When O1 S1 Zr1 [F-43m] is calculated with WC, the electron effective mass m* is 0.43 m₀.